Calculated properties

[ωB97X-D3(BJ)] gaseous InF2Cl⁻, doublet, anion of: chlorodifluoroindium: In-F distance (center to ligand) = 2.019 Å, In-Cl distance = 2.442 Å, Cl-In-F angle = 107 degrees, F-In-F angle = 105 degrees
[ωB97X-D3(BJ)] gaseous InFCl⁺, singlet, cation of: chlorofluoroindium: In-F distance = 1.852 Å, In-Cl distance = 2.185 Å, Cl-In-F angle = 180 degrees